| Formula | System | Theory | Remark | Result |
|---|---|---|---|---|
| β-Si₃N₄(0001) termination carrying 6.0 NH₂ + 6.0 NH per nm² | Zr atom (bonded to 4 Cl, and to N of the surface) of intact adsorbed ZrCl4, θ = 0.67 nm⁻² | r2SCAN+rVV10 | - | shortest bond length Zr-Cl 2.36 Å; longest bond length Zr-Cl 2.38 Å; bond length Zr-N (to the surface) 2.38 Å; height above the adsorbate-free surface's top heavy atom 2.4 Å |
| bare Al(111) | Zr atom (bonded to 4 Cl, and to 4 Al of the surface) of intact adsorbed ZrCl4, coverage 0.91 per nm² | r2SCAN+rVV10 | - | shortest bond length Zr-Cl 2.39 Å; longest bond length Zr-Cl 2.59 Å; shortest bond length Zr-Al (to the surface) 2.89 Å; longest bond length Zr-Al (to the surface) 3.24 Å; height above the adsorbate-free surface's top heavy atom 2.5 Å |
| InGaZnO₄ (amorphous, bare surface) | Zr atom (bonded to 4 Cl, and to 2 O of the surface) of intact adsorbed ZrCl4, θ = 0.86 nm⁻² | r2SCAN+rVV10 | one small patch, and a learned potential made the glass | shortest bond length Zr-Cl 2.35 Å; longest bond length Zr-Cl 2.62 Å; shortest bond length Zr-O (to the surface) 2.01 Å; longest bond length Zr-O (to the surface) 2.25 Å; height above the adsorbate-free surface's top heavy atom 0.5 Å |
| amorphous Al2O3 with 7.2 OH per nm² | Zr atom (bonded to 4 Cl, and to 3 O of the surface) of intact adsorbed ZrCl4, coverage 0.90 per nm² | r2SCAN+rVV10 | one small patch, and a learned potential made the glass; the surface is metastable, as it has a lower form; a bond of the surface opens | shortest bond length Zr-Cl 2.38 Å; longest bond length Zr-Cl 2.63 Å; shortest bond length Zr-O (to the surface) 2.23 Å; longest bond length Zr-O (to the surface) 2.38 Å; height above the adsorbate-free surface's top heavy atom 0.2 Å |